formula & case & theory & remark & ⁷¹Ga quadrupole coupling C_Q (eQV_zz/h) [MHz] \\
\hline
amorphous InGaZnO4 of low density (4.75 g/cm³) & Ga atom (bonded to 4 O; 3.39 Å from the defect) at an O vacancy (charge 0; the missing O was bonded to 1 In, 1 Ga and 1 Zn; nearest metals Ga at 1.5 Å, In at 1.9 Å, Zn at 2.2 Å, Ga at 3.3 Å and Ga at 3.4 Å) & HSE06 on r²SCAN geometries & such values missed their lab check; a learned potential made the glass & 33.7 \\